Calculated properties

ordered Ge₀.₅Si₀.₅O₂ (Cmmm) by GLLB-SC → computed lowest direct bandgap 5.372 eV
Nb₂CN (Pmm2), -2% biaxial strain in the (100) plane by DFT (PBE) → lowest zone-center optical phonon frequency (negative if imaginary) 191.4 cm^-1